Simulation summary

Calculations on CdHg<sub>6</sub>S<sub>4</sub>Te<sub>6</sub>Zn<sub>3</sub> (Pm, monoclinic) with SG4 (remark: doubtful: the cell and its end members may not have kept one structure) yield an alloy formation enthalpy from the R3m parent compounds Cd<sub>2</sub>Hg<sub>3</sub>S<sub>2</sub>Te<sub>3</sub> and Zn<sub>2</sub>Hg<sub>3</sub>S<sub>2</sub>Te<sub>3</sub> of 10.34 meV/atom.
With SG4, we obtain for CdHg<sub>3</sub>S<sub>2</sub>Te<sub>3</sub>Zn (Pm, monoclinic) an alloy formation enthalpy from the R3m parent compounds Cd<sub>2</sub>Hg<sub>3</sub>S<sub>2</sub>Te<sub>3</sub> and Zn<sub>2</sub>Hg<sub>3</sub>S<sub>2</sub>Te<sub>3</sub> of -1.631 meV/atom.